## reaction Ru(tmm)(CO)2* → Ru(CO)2* + tmm* on Ru/Si-terminated CsCl-type RuSi(110), tmm: trimethylenemethane
harmonic transition-state theory on optB88-vdW//rev-vdW-DF2 results
remark: the same calculation in rev-vdW-DF2 missed its lab check on barriers; close to its periodic image, so may depend on the cell's size
log10 of the forward rate constant in s⁻¹ (200 °C): 1.3
log10 of the forward rate constant in s⁻¹ (300 °C): 3.4
log10 of the forward rate constant in s⁻¹ (400 °C): 4.9
log10 of the backward rate constant in s⁻¹ (300 °C, per site at unit coverages): 4.0

## cyclo[CH(SiCl3)CHCHCHCH](ads) → cyclo[CH(SiCl2)CHCHCHCH](ads) + Cl(ads) over Si-terminated NiSi2 (111)
harmonic transition-state theory on optB88-vdW//rev-vdW-DF2 results
remark: the same calculation in rev-vdW-DF2 missed its lab check on barriers
log10 of the forward rate constant in s⁻¹ (200 °C): -1.7
log10 of the forward rate constant in s⁻¹ (300 °C): 0.8
log10 of the forward rate constant in s⁻¹ (400 °C): 2.6
log10 of the backward rate constant in s⁻¹ (300 °C, per site at unit coverages): -5.5
log10 of the reaction probability per collision from the gas (300 °C): -5.0

## reaction ScCp3* → Sc(cyclo[CCHCHCHCH])Cp2* + H* on Al/Sc-terminated Al3Sc(111)
harmonic transition-state theory on optB88-vdW//rev-vdW-DF2 results
remark: the same calculation in rev-vdW-DF2 missed its lab check on barriers; a lower path, on which other bonds change too, may exist
log10 of the forward rate constant in s⁻¹ (200 °C): 4.1
log10 of the forward rate constant in s⁻¹ (300 °C): 5.7
log10 of the forward rate constant in s⁻¹ (400 °C): 6.8
log10 of the reaction probability per collision from the gas (300 °C): -0.1

## surface reaction WCl5(ads) + AlH3(ads) → AlH3Cl(ads) + WCl4(ads) on W(110)
harmonic transition-state theory on optB88-vdW//rev-vdW-DF2 results
remark: the same calculation in rev-vdW-DF2 missed its lab check on barriers; the barrier may be far too high, as the path may not begin at the reactant's lowest pose; only an estimate, as no saddle converged
log10 of the forward rate constant in s⁻¹ (200 °C, per site at unit coverages): -1.5
log10 of the forward rate constant in s⁻¹ (300 °C, per site at unit coverages): 1.0
log10 of the forward rate constant in s⁻¹ (400 °C, per site at unit coverages): 2.7
log10 of the backward rate constant in s⁻¹ (300 °C, per site at unit coverages): -6.2

## loss of the cyclic CCHCHCHCH ligand from adsorbed Mo(cyclo-CCHCHCHCH) to the Mo(110) surface, leaving Mo*
harmonic transition-state theory on r2SCAN+rVV10//rev-vdW-DF2 results
remark: the same calculation in rev-vdW-DF2 missed its lab check on barriers; the saddle has no imaginary mode on a rigid slab
log10 of the forward rate constant in s⁻¹ (200 °C): 10.6
log10 of the forward rate constant in s⁻¹ (300 °C): 10.9
log10 of the forward rate constant in s⁻¹ (400 °C): 11.1
log10 of the backward rate constant in s⁻¹ (300 °C, per site at unit coverages): 10.2

## reaction Ta(HF)N* → TaN* + HF* on N-terminated ε-TaN(10-11)
harmonic transition-state theory on optB88-vdW//rev-vdW-DF2 results
remark: the same calculation in rev-vdW-DF2 missed its lab check on barriers; a reactant or product has no intact minimum
log10 of the forward rate constant in s⁻¹ (200 °C): 9.4
log10 of the forward rate constant in s⁻¹ (300 °C): 10.1
log10 of the forward rate constant in s⁻¹ (400 °C): 10.6

## the reaction N2H4* + F* → NH2NH* + HF* on N/Ti-terminated TiN(100)
harmonic transition-state theory on rev-vdW-DF2 results
remark: this method missed its lab check on barriers; freeing the products takes more than this barrier; only an estimate, as no saddle converged; a reactant or product has no intact minimum
log10 of the forward rate constant in s⁻¹ (200 °C, per site at unit coverages): 1.2
log10 of the forward rate constant in s⁻¹ (300 °C, per site at unit coverages): 3.3
log10 of the forward rate constant in s⁻¹ (400 °C, per site at unit coverages): 4.8

## splitting of Ru(PF2)2* into co-products Ru(PF2)* and PF2* on the (0001) face of ruthenium
harmonic transition-state theory on rev-vdW-DF2 results
remark: this method missed its lab check on barriers; the saddle has no imaginary mode on a rigid slab
log10 of the forward rate constant in s⁻¹ (200 °C): 9.2
log10 of the forward rate constant in s⁻¹ (300 °C): 9.8
log10 of the forward rate constant in s⁻¹ (400 °C): 10.2
log10 of the backward rate constant in s⁻¹ (300 °C, per site at unit coverages): 11.1

## Al–I scission in adsorbed [MeC(NMe)2]AlI yielding surface-bound [MeC(NMe)2]Al and I fragments on Al/Ir-terminated IrAl(110), Me-amd: N,N'-dimethylacetamidinate
harmonic transition-state theory on rev-vdW-DF2 results
remark: this method missed its lab check on barriers
log10 of the forward rate constant in s⁻¹ (200 °C): 11.4
log10 of the forward rate constant in s⁻¹ (300 °C): 11.6
log10 of the forward rate constant in s⁻¹ (400 °C): 11.7
log10 of the backward rate constant in s⁻¹ (300 °C, per site at unit coverages): 8.6

## the reaction chain-C6* → 2 CCC* on Ir(211), chain-C6: a chain of bare carbon atoms
harmonic transition-state theory on optB88-vdW//rev-vdW-DF2 results
remark: the same calculation in rev-vdW-DF2 missed its lab check on barriers; a much lower path may exist
log10 of the forward rate constant in s⁻¹ (200 °C): -4.7
log10 of the forward rate constant in s⁻¹ (300 °C): -1.4
log10 of the forward rate constant in s⁻¹ (400 °C): 0.9
log10 of the backward rate constant in s⁻¹ (300 °C, per site at unit coverages): -5.6

## Al(CH3)2ClF* → Al(CH3)2Cl* + F* on Al/Rh-terminated RhAl(110)
harmonic transition-state theory on optB88-vdW//rev-vdW-DF2 results
remark: the same calculation in rev-vdW-DF2 missed its lab check on barriers; only an estimate, as no saddle converged
log10 of the forward rate constant in s⁻¹ (200 °C): 0.9
log10 of the forward rate constant in s⁻¹ (300 °C): 2.8
log10 of the forward rate constant in s⁻¹ (400 °C): 4.2
log10 of the backward rate constant in s⁻¹ (300 °C, per site at unit coverages): 7.1

## RuH(PF3)2* → RuH(PF3)* + PF3* on Al-terminated RuAl(100)
harmonic transition-state theory on r2SCAN+rVV10//rev-vdW-DF2 results
remark: the same calculation in rev-vdW-DF2 missed its lab check on barriers; only an estimate, as no saddle converged
log10 of the forward rate constant in s⁻¹ (200 °C): -10.0
log10 of the forward rate constant in s⁻¹ (300 °C): -5.8
log10 of the forward rate constant in s⁻¹ (400 °C): -2.8

## AlH3I(a) → AlH2I(a) + H(a) on the Al-terminated (001) face of θ-CuAl2
harmonic transition-state theory on r2SCAN+rVV10//rev-vdW-DF2 results
remark: the same calculation in rev-vdW-DF2 missed its lab check on barriers
log10 of the forward rate constant in s⁻¹ (200 °C): 6.6
log10 of the forward rate constant in s⁻¹ (300 °C): 7.8
log10 of the forward rate constant in s⁻¹ (400 °C): 8.7
log10 of the backward rate constant in s⁻¹ (300 °C, per site at unit coverages): 11.3

## transfer of one hydrogen atom from adsorbed CH3NH to the Mo/N-terminated β-Mo2N(001) surface to leave adsorbed CH2NH
harmonic transition-state theory on optB88-vdW//rev-vdW-DF2 results
remark: the same calculation in rev-vdW-DF2 missed its lab check on barriers
log10 of the forward rate constant in s⁻¹ (200 °C): 5.5
log10 of the forward rate constant in s⁻¹ (300 °C): 6.6
log10 of the forward rate constant in s⁻¹ (400 °C): 7.5
log10 of the backward rate constant in s⁻¹ (300 °C, per site at unit coverages): 2.9

## the reaction Mo((CH3)3CN)* → Mo(CH3C(CH2)(CH3)N)* + H* on Mo/Si-terminated tetragonal MoSi2(110)
harmonic transition-state theory on optB88-vdW//rev-vdW-DF2 results
remark: the same calculation in rev-vdW-DF2 missed its lab check on barriers; the barrier may be too low, as DFT didn't follow the whole path
log10 of the forward rate constant in s⁻¹ (200 °C): -0.3
log10 of the forward rate constant in s⁻¹ (300 °C): 1.9
log10 of the forward rate constant in s⁻¹ (400 °C): 3.5
log10 of the backward rate constant in s⁻¹ (300 °C, per site at unit coverages): 3.9

## cleavage of iodine from surface-bound SiFI, with SiF and I both staying adsorbed, on C54-TiSi2(111) terminated by silicon
harmonic transition-state theory on optB88-vdW//rev-vdW-DF2 results
remark: the same calculation in rev-vdW-DF2 missed its lab check on barriers; the saddle has no imaginary mode on a rigid slab
log10 of the forward rate constant in s⁻¹ (200 °C): 8.1
log10 of the forward rate constant in s⁻¹ (300 °C): 8.9
log10 of the forward rate constant in s⁻¹ (400 °C): 9.4
log10 of the backward rate constant in s⁻¹ (300 °C, per site at unit coverages): 9.4

## C2H6(ads) → C2H5(ads) + H(ads) on the Rh(111) surface
harmonic transition-state theory on RPBE//rev-vdW-DF2 results
remark: the reactant is unbound in this method, so this means little
log10 of the forward rate constant in s⁻¹ (200 °C): 4.2
log10 of the forward rate constant in s⁻¹ (300 °C): 5.5
log10 of the forward rate constant in s⁻¹ (400 °C): 6.5

## scission of CH3N* into CH2N* and H* on the (011) face of PtSi terminated by Si (axes b < a < c)
harmonic transition-state theory on RPBE//rev-vdW-DF2 results
remark: the surface itself rearranges
log10 of the forward rate constant in s⁻¹ (200 °C): 8.7
log10 of the forward rate constant in s⁻¹ (300 °C): 9.4
log10 of the forward rate constant in s⁻¹ (400 °C): 10.0

## CH3CH2CH2* → CH3CH2CH* + H* on the Sc/Si-terminated ScSi(010) surface (lattice constants c < a < b)
harmonic transition-state theory on optB88-vdW//rev-vdW-DF2 results
remark: the same calculation in rev-vdW-DF2 missed its lab check on barriers; the program warned about an electronic state
log10 of the forward rate constant in s⁻¹ (200 °C): -2.5
log10 of the forward rate constant in s⁻¹ (300 °C): 0.3
log10 of the forward rate constant in s⁻¹ (400 °C): 2.2
log10 of the backward rate constant in s⁻¹ (300 °C, per site at unit coverages): 5.8

## decomposition of CH3OH* into CH2OH* and H* over Ni/Si-terminated NiSi(010) (lattice constants ordered b < a < c)
harmonic transition-state theory on rev-vdW-DF2 results
remark: this method missed its lab check on barriers
log10 of the forward rate constant in s⁻¹ (200 °C): -0.6
log10 of the forward rate constant in s⁻¹ (300 °C): 1.6
log10 of the forward rate constant in s⁻¹ (400 °C): 3.2
log10 of the backward rate constant in s⁻¹ (300 °C, per site at unit coverages): -1.6
log10 of the reaction probability per collision from the gas (300 °C): -7.4

## O loss from HCHO* to give CH2* and O* on the Si-terminated (111) facet of CoSi2 already carrying 16.1 Si adatoms per nm², 1.12 nm² cell
harmonic transition-state theory on RPBE//rev-vdW-DF2 results
log10 of the forward rate constant in s⁻¹ (200 °C): 2.2
log10 of the forward rate constant in s⁻¹ (300 °C): 4.2
log10 of the forward rate constant in s⁻¹ (400 °C): 5.7
log10 of the backward rate constant in s⁻¹ (300 °C, per site at unit coverages): 7.6
log10 of the reaction probability per collision from the gas (300 °C): -6.1

## CH3NHCCH2(ads) → CH2CNHCH2(ads) + H(ads) on the Ni(111) surface
harmonic transition-state theory on optB88-vdW//rev-vdW-DF2 results
remark: the same calculation in rev-vdW-DF2 missed its lab check on barriers
log10 of the forward rate constant in s⁻¹ (200 °C): 4.4
log10 of the forward rate constant in s⁻¹ (300 °C): 5.9
log10 of the forward rate constant in s⁻¹ (400 °C): 6.9
log10 of the backward rate constant in s⁻¹ (300 °C, per site at unit coverages): 5.9

## reaction HfI* + H* → Hf* + HI* on Si-terminated HfSi(210) (axes b < c < a)
harmonic transition-state theory on r2SCAN+rVV10//rev-vdW-DF2 results
remark: the same calculation in rev-vdW-DF2 missed its lab check on barriers; only an estimate, as no saddle converged
log10 of the forward rate constant in s⁻¹ (200 °C, per site at unit coverages): -17.3
log10 of the forward rate constant in s⁻¹ (300 °C, per site at unit coverages): -11.9
log10 of the forward rate constant in s⁻¹ (400 °C, per site at unit coverages): -8.1
log10 of the backward rate constant in s⁻¹ (300 °C, per site at unit coverages): 9.8

## reaction AlH2(Cp)* → AlH2* + (Cp)* on Al-terminated Al3Ti(110)
harmonic transition-state theory on RPBE//rev-vdW-DF2 results
remark: the saddle is mainly another motion than the bond's breaking
log10 of the forward rate constant in s⁻¹ (200 °C): 5.1
log10 of the forward rate constant in s⁻¹ (300 °C): 6.6
log10 of the forward rate constant in s⁻¹ (400 °C): 7.6
log10 of the backward rate constant in s⁻¹ (300 °C, per site at unit coverages): 9.4
log10 of the reaction probability per collision from the gas (300 °C): -0.5